According to r²SCAN+D4, orthorhombic AuGeTe (space group Pmn2_1, orthorhombic) has a shear modulus of 14 GPa and a Young's modulus of 38 GPa. At the r2SCAN meta-GGA level, orthorhombic Zn2Mg4La (space group Pnnm, orthorhombic) shows a mean ε2 of the transitions between bands from 800 to 2500 nm of 53.6, a mean absorption of a small sphere in water from 700 to 1350 nm of 3.4 μm² per μm³ and a mean absorption of a small sphere in water from 400 to 700 nm of 16.7 μm² per μm³. According to r²SCAN, from the Fermi surface, cubic AlZr3C (space group Pm-3m, cubic) has a mean plasma frequency of 3.51 eV. According to G0W0 from r²SCAN (with r²SCAN's spin-orbit coupling added), Ba4SnO6 (space group R-3c) has a calculated least direct gap by G0W0 with spin-orbit coupling of 4.52 eV and a calculated excess of the least direct gap over the band gap by G0W0 with spin-orbit coupling of 0.00 eV. At the r2SCAN meta-GGA level, cubic MnCd6O8 (space group Fm-3m, cubic) shows a density of 7.17 g/cm³, an energy above competing phases of 21 meV/atom and a cohesive energy of 3.57 eV/atom. According to r²SCAN+rVV10, a (10-14)-oriented surface of ternary skutterudite Ge3Ir2Se3 (space group R-3, rhombohedral) has a surface energy of 1.39 J/m2. At the r2SCAN meta-GGA level, Mg2InPN4 (space group Pmn21) shows a lattice thermal conductivity in its best direction at 300 K by the Boltzmann equation in r2SCAN of 33.31 W/(m K). At the r2SCAN meta-GGA level, hexagonal Ga3Mn5 (space group P6_3/mcm, hexagonal) shows a net moment of 2.16 μB/atom. According to r2SCAN meta-GGA, PrPd4Ag (space group F-43m) has an energy of formation of -0.55 eV/atom. At the r2SCAN meta-GGA level, Pt3ZnB (space group R-3m) shows a plasma energy in r2SCAN of 3.59 eV, a resistivity at 300 K of a square wire 8 nm wide in r2SCAN of 38.6 μΩ cm, a phonon-limited resistivity at 77 K by Ziman's formula in r2SCAN of 7.70 μΩ cm, a Drude lifetime of the electrons at 300 K of 10.8 fs, a rise of the phonon-limited resistivity with temperature at 300 K in r2SCAN of 0.352 % per K and a ratio of the highest to the lowest resistivity by direction in r2SCAN of 2.65. At the r²SCAN+D4 level, tetragonal zirconium silicon telluride (space group P4/nmm, tetragonal) shows an energy of formation of -0.91 eV/atom. At the r2SCAN meta-GGA level, the (130) surface of Nb3Si (space group I-4) shows a work function of 4.09 eV. According to r²SCAN+rVV10, kermesite (antimony oxysulfide) has an energy of formation of -0.70 eV/atom. At the r²SCAN+U level, GdMnGe2O7 (space group Cmme) shows a free path beyond which half of the heat is carried at 300 K by the Boltzmann equation in r2SCAN+U of 50.0 nm and a share of the heat-carrying phonons' scattering that is by four-phonon collisions at 300 K by the Boltzmann equation in r2SCAN+U of 5.3 %. At the TASK level, rhombohedral TaSr3LiO6 (space group R-3c, rhombohedral) shows a calculated excess of the least direct gap over the band gap in TASK of 0.02 eV. At the HSE06 hybrid DFT level, pyrite-type CdSe2 (space group Pa-3) shows a calculated least direct gap of 1.69 eV.